First-principles data

## a-SiO₂ (4.1 OH/nm²), band of the antisymmetric Si-O stretch of O bonded to two Si (mixed with the O-C stretch of CH3 bonded to O; one mode per cell) at the reacting site after the step O-H* + SiPh(OMe)3 → O-SiPh(OMe)2* + MeOH, cell covering 1.5 square nanometres
GGA-PBEsol results
remark: not checked against measurements; one small patch, and a learned potential made the glass; the product may have lower forms; rough, from few k-points
infrared intensity (per cell, summed over both in-plane directions): 400 km/mol